We ran LAK with a full core hole on r2SCAN geometries on an O atom (neighbours Ga at 1.93 Å (which has 6 O), Ga at 1.95 Å (5 O), In at 2.18 Å (5 O)) in amorphous InGaZnO4 quenched at 270 K/ps (defect-free, quenched sample 1, 1 eV broadening, energy scale calibrated to ZnO's measured peak) (remark: such values missed their lab check; a learned potential made the glass) and found that its X-ray absorption peak energy E_p (O K edge, 5th of 5 peaks) is 547.5 eV.

We ran r2SCAN with a full core hole on an O atom (neighbours Zn at 1.95 Å (which has 4 O), In at 2.11 Å (5 O), In at 2.16 Å (6 O), In at 2.24 Å (6 O)) in amorphous phase of In-Ga-Zn-O with 2:2:1 cation stoichiometry (defect-free, quenched sample 3, 1 eV broadening, energy scale calibrated to ZnO's measured peak) (remark: such values missed their lab check; a learned potential made the glass) and found that its X-ray absorption peak energy E_p (O K edge, 5th of 5 peaks) is 547.1 eV.

When an O atom (neighbours In at 2.10 Å (which has 6 O), In at 2.19 Å (6 O), In at 2.19 Å (6 O)) in amorphous In2O3 (defect-free, quenched sample 4, 1 eV broadening, energy scale calibrated to ZnO's measured peak) is calculated with r2SCAN with a full core hole (remark: such values missed their lab check; a learned potential made the glass), the X-ray absorption peak energy E_p (O K edge, 5th of 5 peaks) is 547.0 eV.

We ran LAK with a full core hole on r2SCAN geometries on an O atom (neighbours In at 2.00 Å (which has 4 O), In at 2.04 Å (5 O)) in amorphous In-Ga mixed oxide with a molar In-to-Ga ratio of 1:1 (defect-free, quenched sample 4, 1 eV broadening, energy scale calibrated to ZnO's measured peak) (remark: such values missed their lab check; a learned potential made the glass) and found that its X-ray absorption peak energy E_p (O K edge, 5th of 5 peaks) is 545.1 eV.

When an O atom (neighbours Zn at 2.02 Å (which has 3 O), Zn at 2.03 Å (5 O), In at 2.06 Å (5 O), In at 2.15 Å (5 O); 2.67 Å from the defect) at an O vacancy (charge 0; the missing O was bonded to 3 In and 1 Zn; nearest metals Zn at 1.8 Å, In at 2.0 Å, In at 2.5 Å, In at 2.7 Å and Zn at 2.8 Å) in amorphous In-Zn mixed oxide with a molar In-to-Zn ratio of 1:1 (1 eV broadening, energy scale calibrated to ZnO's measured peak) is calculated with r2SCAN with half a core hole (remark: such values missed their lab check; a learned potential made the glass), the X-ray absorption peak energy E_p (O K edge, 5th of 5 peaks) is 545.9 eV.

When an O atom (neighbours Zn at 1.97 Å (which has 5 O), Zn at 1.98 Å (4 O), Zn at 2.02 Å (5 O), In at 2.21 Å (6 O)) in amorphous In-Zn mixed oxide with a molar In-to-Zn ratio of 1:3 (defect-free, quenched sample 1, 1 eV broadening, energy scale calibrated to ZnO's measured peak) is calculated with r2SCAN with a full core hole (remark: such values missed their lab check; a learned potential made the glass), the X-ray absorption peak energy E_p (O K edge, 5th of 5 peaks) is 544.2 eV.

We ran r2SCAN with a full core hole on an O atom (neighbours Zn at 1.88 Å (which has 4 O), Zn at 1.95 Å (4 O), In at 2.12 Å (5 O)) in amorphous phase of In-Ga-Zn-O with 1:3:2 cation stoichiometry (defect-free, quenched sample 2, 1 eV broadening, energy scale calibrated to ZnO's measured peak) (remark: such values missed their lab check; a learned potential made the glass) and found that its X-ray absorption peak energy E_p (O K edge, 5th of 5 peaks) is 545.2 eV.

When an O atom (neighbours Ga at 1.78 Å (which has 4 O), Ga at 1.80 Å (4 O), Zn at 2.16 Å (5 O)) in amorphous phase of In-Ga-Zn-O with 1:3:6 cation stoichiometry (defect-free, quenched sample 2, 1 eV broadening, energy scale calibrated to ZnO's measured peak) is calculated with r2SCAN with half a core hole (remark: such values missed their lab check; a learned potential made the glass), the X-ray absorption peak energy E_p (O K edge, 5th of 5 peaks) is 546.1 eV.

We ran r2SCAN with half a core hole on an O atom (neighbours Ga at 1.92 Å (which has 5 O), Ga at 1.96 Å (3 O), Ga at 2.03 Å (5 O), Ga at 2.10 Å (5 O); 3.53 Å from the defect) at an O vacancy (charge 0; the missing O was bonded to 3 Ga; nearest metals Ga at 1.2 Å, Ga at 1.9 Å, Ga at 2.5 Å, Ga at 3.3 Å and Ga at 3.4 Å) in amorphous Ga2O3 (1 eV broadening, energy scale calibrated to ZnO's measured peak) (remark: such values missed their lab check; a learned potential made the glass; includes a lasting rearrangement of the glass) and found that its X-ray absorption peak energy E_p (O K edge, 5th of 6 peaks) is 544.9 eV and its X-ray absorption peak energy E_p (O K edge, 6th of 6 peaks) is 546.7 eV.

When an O atom (neighbours Zn at 1.97 Å (which has 4 O), Zn at 2.06 Å (5 O), In at 2.09 Å (6 O)) in amorphous In-Ga-Zn oxide (In:Ga:Zn = 5:1:6) (defect-free, quenched sample 3, 1 eV broadening, energy scale calibrated to ZnO's measured peak) is calculated with r2SCAN with half a core hole (remark: such values missed their lab check; a learned potential made the glass), the X-ray absorption peak energy E_p (O K edge, 5th of 5 peaks) is 545.8 eV.

When an O atom (neighbours Zn at 1.93 Å (which has 4 O), In at 2.09 Å (4 O), In at 2.29 Å (5 O), Zn at 2.42 Å (5 O); 2.71 Å from the defect) at an O vacancy (charge +2; the missing O was bonded to 2 In and 1 Ga; nearest metals In at 2.2 Å, Ga at 2.7 Å, Zn at 2.7 Å, In at 2.7 Å and Zn at 3.0 Å) in amorphous phase of In-Ga-Zn-O with 2:1:1 cation stoichiometry (1 eV broadening, energy scale calibrated to ZnO's measured peak) is calculated with LAK with a full core hole on r2SCAN geometries (remark: such values missed their lab check; a learned potential made the glass), the X-ray absorption peak energy E_p (O K edge, 5th of 7 peaks) is 538.5 eV, the X-ray absorption peak energy E_p (O K edge, 6th of 7 peaks) is 541.2 eV and the X-ray absorption peak energy E_p (O K edge, 7th of 7 peaks) is 545.5 eV.